Simulation summary

crystal; case; functional; remark; shift of the vacuum level from the unmodified surface (against the potential deep in the slab) [eV]
initially clean Si(100)-p(2×2) with buckled dimers after adsorption of 6.8 F atoms per nm²; 1.18 nm² cell; r2SCAN+rVV10; this method missed its lab check on level shifts; 1.19
amorphous HfO2 with 6.7 OH per nm², after adsorbing 0.8 HF per nm²; 1.20 nm² cell; HSE06//r2SCAN+rVV10; "a rebuilt layer, which a real surface needn't reach; one patch of a glass that a learned potential made"; -0.17
a rearranged form of amorphous SiO2 with free OH, after adsorbing 5.5 HF per nm²; 1.45 nm² cell; RPBE//r2SCAN+rVV10; "a rebuilt layer, which a real surface needn't reach; one patch of a glass that a learned potential made"; 0.18
clean (110) surface of rutile-phase TiO2 following HBr adsorption to a coverage of 7.8 molecules/nm²; 1.15 nm² cell; rev-vdW-DF2//r2SCAN+rVV10; sensitive to the slab's thickness; 0.96
AlN(10-10) slab, initially bare, with F surface coverage of 6.5 atoms per square nanometre; 0.93 nm² cell; HSE06//r2SCAN+rVV10; a rebuilt layer, which a real surface needn't reach; 1.20
initially bare monoclinic ZrO2(-111), after replacing 3.0 O per nm² by 2 F each; 1.33 nm² cell; HSE06//r2SCAN+rVV10; -; 0.59
rearranged configuration of a-Si3N4 with surface NH2 and NH after HCl adsorption at 6.9 molecules/nm²; 1.16 nm² cell; RPBE//r2SCAN+rVV10; "a rebuilt layer, which a real surface needn't reach; one patch of a glass that a learned potential made"; 0.78
initially clean α-Al2O3(0001) surface after adsorption of 2.9 HF molecules per nm²; 1.37 nm² cell; HSE06//r2SCAN+rVV10; -; 2.29
(111) surface of cubic bixbyite In2O3, initially clean, after substitution of 2 Cl for each of 1.7 O atoms per nm²; 1.78 nm² cell; HSE06//r2SCAN+rVV10; -; 0.68